Computed values

Crystal; Symmetry; Case; Method; Remark; Result
orthorhombic Hf0.5Zr0.5O2 sandwiched between two TiN(111) electrodes with 5.6 extra O/nm²; -; "O atom (bonded to 3 Ti at 2.10 to 2.40 Å and 2 Zr at 2.17 to 2.32 Å; 2.9 Å from the defect's centre; 1.5 Å outside the electrode's outer plane that the polarization points away from) at F on O's site (1.3 Å outside the electrode's outer plane that the polarization points away from) in a stack"; r2SCAN ΔSCF; "atoms' shifts narrowly missed their lab check; one small model of the interface; the oxide has a head-to-head domain wall; the shift's zero is unsure by a few tenths of an eV"; core-level O 1s binding-energy shift (relative to the mean line 3 to 5.5 Å from the metal in the orthorhombic Hf0.5Zr0.5O2 without the defect) -0.33 eV
low-density a-InGaZnO4 (ρ = 5.53 g/cm³); -; O atom (neighbours Ga at 1.87 Å (which has 4 O), Zn at 1.96 Å (4 O), Zn at 2.02 Å (4 O), Zn at 2.07 Å (4 O)), defect-free, quenched sample 7; HSE06 ΔSCF on r2SCAN geometries; "not checked against measurements; a learned potential made the glass"; core-level O 1s binding-energy shift (relative to its element's mean in the defect-free film) 0.68 eV
amorphous In-Zn mixed oxide with a molar In-to-Zn ratio of 2:1; -; "O atom (neighbours Zn at 1.92 Å (which has 4 O), Zn at 1.97 Å (4 O), Zn at 2.03 Å (4 O), In at 2.22 Å (6 O); 2.7 Å from the defect) at an O vacancy holding two H (charge 0; as two H on metals; the missing O was bonded to 2 In and 2 Zn; nearest metals In at 2.1 Å, Zn at 2.2 Å, Zn at 2.3 Å, In at 2.3 Å and Zn at 3.3 Å)"; HSE06 ΔSCF on r2SCAN geometries; "not checked against measurements; a learned potential made the glass"; core-level O 1s binding-energy shift (relative to its element's mean in the defect-free film) -0.31 eV
amorphous In-Ga mixed oxide with a molar In-to-Ga ratio of 1:2; -; "O atom (neighbours Ga at 1.96 Å (which has 5 O), In at 2.11 Å (6 O), In at 2.11 Å (6 O); 3.52 Å from the defect) at an O vacancy holding one H (charge -1; as H on metal; the missing O was bonded to 2 In and 1 Ga; nearest metals Ga at 1.5 Å, In at 2.0 Å, In at 2.4 Å, Ga at 3.0 Å and Ga at 3.4 Å)"; HSE06 ΔSCF on r2SCAN geometries; "not checked against measurements; a learned potential made the glass; metals trap two of the electrons, and in HSE06 such forms are almost never as stable as charge +1; without the cell's charged background, about 0.2 eV higher per unit of positive charge"; core-level O 1s binding-energy shift (relative to its element's mean in the defect-free film) -1.19 eV
bare Mo(110) surface; -; O atom (bonded to C and Si) of intact adsorbed Si(OEt)4, coverage 0.89 per nm²; PBEsol ΔSCF on r2SCAN+rVV10 geometries; "not checked against measurements; partly dissociated, with a bond stretched by over 18%; the hole is probably overscreened in this small cell"; core-level O 1s binding-energy shift (relative to O bonded to C and Si in gaseous Si(OEt)4, after adding the adsorbate-free surface's work function) -0.66 eV
amorphous indium gallium zinc oxide with an atomic ratio of In:Ga:Zn = 5:1:6; -; "O atom (neighbours Ga at 1.91 Å (which has 4 O), Zn at 2.01 Å (4 O), In at 2.26 Å (5 O), In at 2.28 Å (5 O); 2.14 Å from the defect) at an O vacancy (charge +2; the missing O was bonded to 1 In, 1 Ga and 2 Zn; nearest metals Zn at 2.0 Å, Ga at 2.1 Å, In at 2.3 Å, Zn at 2.8 Å and Zn at 3.0 Å)"; LAK ΔSCF on r2SCAN geometries; "not checked against measurements; a learned potential made the glass; without the cell's charged background, about 0.2 eV higher per unit of positive charge"; core-level O 1s binding-energy shift (relative to its element's mean in the defect-free film) 1.35 eV
HfO2/SiO2 on Si(001) (model 2); -; "O atom (bonded to 2 Si at 1.64 to 1.65 Å with an angle of 133°; 2.6 Å into the amorphous SiO2 from the Si/SiO2 interface at the channel's upper face) in a stack"; HSE06 ΔSCF; "atoms' shifts narrowly missed their lab check; one small model of the interface"; core-level O 1s binding-energy shift (relative to the mean line inside the amorphous SiO2 on the channel's upper face) -0.23 eV
zircon-type hafnium silicate; -; oxygen divacancy (Vac_O–Vac_O), charge 0, atom: O with 1 Si at 1.64 Å and 2 Hf at 2.11 to 2.20 Å, 2.4 Å from the defect; r2SCAN ΔSCF; such values missed their lab check; "core-level O 1s binding-energy shift (relative to the perfect crystal) 0.13 eV; initial-state part of the O 1s shift (relative to the perfect crystal) 0.27 eV; final-state (screening) part of the O 1s shift (relative to the perfect crystal) -0.14 eV"
low quartz (silica); -; interstitial Pt atom (Pt_i), charge 0, atom: O with 2 Si at 1.67 to 1.68 Å and 1 Pt at 2.07 Å, 2.1 Å from the defect; HSE06 ΔSCF on r2SCAN geometries; such values missed their lab check; core-level O 1s binding-energy shift (relative to the perfect crystal) 1.14 eV
bare Rh(111); -; "O atom (in C2CoNO3; bonded to N) of reacted Co(CO)3(NO) (split into C2CoNO3 (on Rh) and CO (on Rh)), coverage 1.01 per nm²"; RPBE ΔSCF on r2SCAN+rVV10 geometries; "not checked against measurements; other products may be lower; a charge-transfer final state, so the main line may lie higher"; core-level O 1s binding-energy shift (relative to O bonded to N in gaseous Co(CO)3(NO), after adding the adsorbate-free surface's work function) -2.85 eV
all-amorphous Al2O3-on-SiO2 stack; -; "O atom (bonded to 1 H at 1.00 Å and 2 Al at 1.77 to 1.80 Å; bonded to the added H; 1.2 Å into the amorphous Al2O3 from the interface) at interstitial H (charge +1; 0.4 Å into the amorphous Al2O3 from the interface) in a stack"; r2SCAN ΔSCF on HSE06 geometries; "atoms' shifts narrowly missed their lab check; one small model of the interface"; core-level O 1s binding-energy shift (relative to the same atom without the defect) 3.73 eV
monoclinic-phase HfO2(010) capacitor with W(110) electrodes and 5.6 excess O atoms per nm²; -; "O atom (bonded to 1 Hf at 2.01 Å and 2 W at 2.02 to 2.09 Å; 2.6 Å from the defect's centre; 1.6 Å into the monoclinic HfO2(010) from the electrode's outer plane) at interstitial N (1.7 Å into the monoclinic HfO2(010) from the electrode's outer plane) in a stack"; LAK ΔSCF on r2SCAN geometries; "atoms' shifts narrowly missed their lab check; one small model of the interface; atoms move off their sites"; core-level O 1s binding-energy shift (relative to the same atom without the defect) -0.61 eV
amorphous indium gallium zinc oxide with an atomic ratio of In:Ga:Zn = 10:1:1; -; "O atom (neighbours Ga at 1.89 Å (which has 4 O), Zn at 2.17 Å (4 O), In at 2.18 Å (5 O), In at 2.32 Å (5 O); 2.42 Å from the defect) at an O vacancy (charge +2; the missing O was bonded to 2 In, 1 Ga and 1 Zn; nearest metals Zn at 1.9 Å, In at 2.3 Å, In at 2.5 Å, Ga at 2.5 Å and Ga at 3.6 Å)"; HSE06 ΔSCF on r2SCAN geometries; "not checked against measurements; a learned potential made the glass; without the cell's charged background, about 0.2 eV higher per unit of positive charge"; core-level O 1s binding-energy shift (relative to its element's mean in the defect-free film) 0.73 eV
Ge (germanium); -; Si–O complex (Si_Ge–O_i), at the measured lattice, charge 0, atom: O with 1 Si at 1.61 Å and 1 Ge at 1.79 Å, part of the defect; HSE06 ΔSCF on r2SCAN geometries; "such values missed their lab check; one k-point can split like atoms by about 0.3 eV"; core-level O 1s binding-energy shift (relative to interstitial O at charge 0) 0.61 eV
amorphous Ga-Zn mixed oxide with a molar Ga-to-Zn ratio of 1:1; -; O atom (neighbours Ga at 1.84 Å (which has 4 O), Ga at 1.86 Å (4 O), Zn at 2.02 Å (4 O)), defect-free, quenched sample 2; r2SCAN ΔSCF; "not checked against measurements; a learned potential made the glass"; core-level O 1s binding-energy shift (relative to its element's mean in the defect-free film) 0.22 eV
amorphous In-Ga mixed oxide with a molar In-to-Ga ratio of 1:1; -; "O atom (neighbours Ga at 1.92 Å (which has 4 O), In at 2.12 Å (5 O), In at 2.15 Å (5 O); 2.53 Å from the defect) at an O vacancy (charge 0; the missing O was bonded to 3 Ga; nearest metals Ga at 1.5 Å, Ga at 1.7 Å, Ga at 2.5 Å, In at 3.0 Å and Ga at 3.3 Å)"; HSE06 ΔSCF on r2SCAN geometries; "not checked against measurements; a learned potential made the glass"; core-level O 1s binding-energy shift (relative to its element's mean in the defect-free film) -0.31 eV
amorphous In-Zn oxide (In:Zn = 1:5); -; O atom (neighbours Zn at 1.94 Å (which has 4 O), Zn at 1.96 Å (4 O), Zn at 2.00 Å (4 O), In at 2.20 Å (6 O)), defect-free, quenched sample 1; HSE06 ΔSCF on r2SCAN geometries; "not checked against measurements; a learned potential made the glass"; core-level O 1s binding-energy shift (relative to its element's mean in the defect-free film) 0.17 eV
bare Ru(0001) surface; -; O atom (bonded to C) of intact adsorbed CO, coverage 0.99 per nm²; PBEsol ΔSCF on r2SCAN+rVV10 geometries; not checked against measurements; core-level O 1s binding-energy shift (relative to O bonded to C in gaseous CO, after adding the adsorbate-free surface's work function) -5.82 eV
monoclinic HfO2(010) sandwiched between TiN(001) electrodes; -; "O atom (bonded to 1 Hf at 1.94 Å, 1 Ti at 2.00 Å and 1 Y at 2.10 Å; bonded to the added Y; 1.9 Å into the monoclinic HfO2(010) from the electrode's outer plane) at Y on Hf's site (2.8 Å into the monoclinic HfO2(010) from the electrode's outer plane) in a stack"; LAK ΔSCF on r2SCAN geometries; "atoms' shifts narrowly missed their lab check; one small model of the interface; the stack has a lower, rebuilt form"; core-level O 1s binding-energy shift (relative to the same atom without the defect) -0.58 eV
hydroxylated MgO(111), with 13.1 bridging OH per nm²; -; "O atom (in C2F3O2; bonded to C; accepting 2 H bonds from O) of the adsorbed product of the step OH* + CF3COOH → O2CCF3* + H2O, coverage 1.09 per nm²"; PBEsol ΔSCF on r2SCAN+rVV10 geometries; "not checked against measurements; the product may have lower forms; less sure, as electrons probably drifted into a level that the hole pulls down"; core-level O 1s binding-energy shift (relative to O bonded to C in gaseous CF3COOH) -4.07 eV
HfZrO4 (HZO); Pc, #7; F–vacancy complex (F_O–Vac_Hf), polar orthorhombic phase, Hf and Zr in alternate (001) planes, charge -3, on the O site with 2 Hf at 2.04 to 2.13 Å and 1 Zr at 2.17 Å, atom: O with 2 Zr at 2.04 to 2.16 Å and 1 Hf at 2.06 Å, 2.4 Å from the defect; r2SCAN ΔSCF; such values missed their lab check; "core-level O 1s binding-energy shift (relative to the same site in the perfect crystal) -1.16 eV; core-level O 1s binding-energy shift (relative to the mean over O's sites in the perfect crystal) -0.94 eV; initial-state part of the O 1s shift (relative to the same site in the perfect crystal) -1.12 eV; final-state (screening) part of the O 1s shift (relative to the same site in the perfect crystal) -0.04 eV"
SiO2/Si(001) (model 2); -; "O atom (bonded to 2 Si at 1.62 Å with an angle of 132°; 3.2 Å from the defect's centre; 4.8 Å into the amorphous SiO2 from the interface) at interstitial H (charge -1; 3.8 Å into the amorphous SiO2 from the interface) in a stack"; HSE06 ΔSCF; "atoms' shifts narrowly missed their lab check; one small model of the interface"; core-level O 1s binding-energy shift (relative to the same atom without the defect) -0.51 eV
bare α-Al2O3 (0001) substrate; -; "O atom (in C3H5O2; bonded to C, and to Al of the surface) of reacted EtCOOH (split into C3H5O2 (on Al) and H (on O)), coverage 0.73 per nm²"; PBEsol ΔSCF on r2SCAN+rVV10 geometries; "not checked against measurements; other products may be lower"; core-level O 1s binding-energy shift (relative to O bonded to C in gaseous EtCOOH) -0.59 eV
dimerized Si(100) (2×1) fully covered by OH/H pairs, one per dimer, with the OH groups in line along one side of the row; -; "O atom (in C5H2F6O2; bonded to H and C; accepting an H bond from O, donating an H bond to O) of reacted hexafluoroacetylacetone (enol) (inserted into a surface Si-Si bond), coverage 0.85 per nm²"; r2SCAN ΔSCF on r2SCAN+rVV10 geometries; "not checked against measurements; other products may be lower"; "core-level O 1s binding-energy shift (relative to O bonded to H and C in gaseous Hhfac) -2.16 eV; initial-state part of the O 1s shift (relative to O bonded to H and C in gaseous Hhfac) -0.85 eV; final-state (screening) part of the O 1s shift (relative to O bonded to H and C in gaseous Hhfac) -1.31 eV"
amorphous indium gallium zinc oxide with an atomic ratio of In:Ga:Zn = 1:1:4; -; O atom (neighbours Ga at 1.83 Å (which has 4 O), Zn at 1.98 Å (4 O), In at 2.14 Å (5 O)), defect-free, quenched sample 3; LAK ΔSCF on r2SCAN geometries; "not checked against measurements; a learned potential made the glass"; core-level O 1s binding-energy shift (relative to its element's mean in the defect-free film) -0.19 eV
rhombohedral lanthanum aluminate; R-3c, #167; lanthanum–oxygen divacancy (Vac_La–Vac_O), charge -1, atom: O with 2 Al at 1.86 Å and 3 La at 2.54 to 2.65 Å, 2.7 Å from the defect; PBEsol ΔSCF on r2SCAN geometries; such values missed their lab check; core-level O 1s binding-energy shift (relative to the perfect crystal) -0.32 eV
amorphous In-Zn oxide (In:Zn = 1:3); -; O atom (neighbours Zn at 1.97 Å (which has 4 O), Zn at 2.00 Å (4 O), Zn at 2.02 Å (5 O), In at 2.11 Å (6 O)), defect-free, quenched sample 1; HSE06 ΔSCF on r2SCAN geometries; "not checked against measurements; a learned potential made the glass"; core-level O 1s binding-energy shift (relative to its element's mean in the defect-free film) 0.06 eV
bare Ir(111) surface; -; "O atom (in C4MoO4; bonded to C; O-C 1.17 Å; one of 2 alike) of reacted Mo(CO)6 (split into C4MoO4 (on Ir) and 2 × CO (on Ir)), coverage 0.98 per nm²"; r2SCAN ΔSCF on r2SCAN+rVV10 geometries; "not checked against measurements; other products may be lower"; "core-level O 1s binding-energy shift (relative to O bonded to C in gaseous hexacarbonylmolybdenum, after adding the adsorbate-free surface's work function) -3.36 eV; initial-state part of the O 1s shift (relative to O bonded to C in gaseous hexacarbonylmolybdenum, after adding the adsorbate-free surface's work function) -0.74 eV; final-state (screening) part of the O 1s shift (relative to O bonded to C in gaseous hexacarbonylmolybdenum, after adding the adsorbate-free surface's work function) -2.62 eV"
bare cubic TaN(100), distorted; -; "O atom (in C3H5O2; bonded to C, and to Ta of the surface; one of 2 alike) of reacted EtCOOH (split into C3H5O2 (on Ta) and H (on Ta)), coverage 0.65 per nm²"; PBEsol ΔSCF on r2SCAN+rVV10 geometries; "not checked against measurements; the thin slab distorts; the surface is metastable, as it has a lower form; the slab is probably too thin, so it may be 0.4 eV off; other products may be lower"; core-level O 1s binding-energy shift (relative to O bonded to C in gaseous EtCOOH, after adding the adsorbate-free surface's work function) -2.15 eV
all-amorphous HfO2-on-Al2O3 stack; -; "O atom (bonded to 1 Al at 1.83 Å and 2 Hf at 2.06 to 2.12 Å; 1.6 Å from the defect's centre; 1.3 Å into the amorphous HfO2 from the interface) at an O vacancy (charge +2; 1.7 Å into the amorphous HfO2 from the interface) in a stack"; r2SCAN ΔSCF on HSE06 geometries; "atoms' shifts narrowly missed their lab check; one small model of the interface; includes a wider rearrangement of the stack"; core-level O 1s binding-energy shift (relative to the same atom without the defect) 0.34 eV
Al2O3/SiO2/Si(001); -; "O atom (bonded to 4 Al at 1.77 to 2.02 Å; 2.7 Å into the amorphous Al2O3 from the SiO2/Al2O3 interface nearest the channel's lower face) in a stack"; HSE06 ΔSCF; "atoms' shifts narrowly missed their lab check; one small model of the interface; includes this model's interface dipole"; core-level O 1s binding-energy shift (relative to the mean line inside the amorphous SiO2 on the channel's upper face) -0.32 eV
amorphous In-Ga-Zn oxide (In:Ga:Zn = 2:1:1); -; O atom (of those within 4 Å) whose 1s level changes most at an O vacancy (charge +2); HSE06 ΔSCF on r2SCAN geometries; "not checked against measurements; a learned potential made the glass; without the cell's charged background, about 0.2 eV higher per unit of positive charge; some sites aren't minima in HSE06; some sites include a lasting rearrangement of the glass"; "core-level O 1s binding-energy shift (relative to its element's mean in the defect-free film, mean over 26 sites) 0.36 eV; core-level O 1s binding-energy shift (relative to its element's mean in the defect-free film, lowest of 26 sites) -1.04 eV; core-level O 1s binding-energy shift (relative to its element's mean in the defect-free film, highest of 26 sites) 1.16 eV; core-level O 1s binding-energy shift (relative to its element's mean in the defect-free film, mean over the 3 sites where it's bonded to 2 In and 1 Ga) 0.32 eV; core-level O 1s binding-energy shift (relative to its element's mean in the defect-free film, mean over the 3 sites where it's bonded to 2 In, 1 Ga and 1 Zn) 0.51 eV; core-level O 1s binding-energy shift (relative to its element's mean in the defect-free film, mean over the 3 sites where it's bonded to 2 In and 2 Zn) 0.34 eV"